Formula & Space group & Case & Method & Density of states N(E) averaged over approximately E_F ± 0.4 eV [states/eV per atom] \\
\hline
TiSi & Cmcm & neutral Va_Si, 24-atom supercell & HSE & 0.446 \\